DFT results

Al4P3As (space group R3m) | PBE+D3 | orientationally averaged effective hole mass (harmonic average) 0.336 m_0
IrNbGe(010) surface (space group Pnma), 3.9 Å slab | GGA-PBE | average distance from each atom to its closest neighbor 2.541 Å | film thickness t from the outermost nuclear positions 3.051 Å | shortest interatomic distance 2.504 Å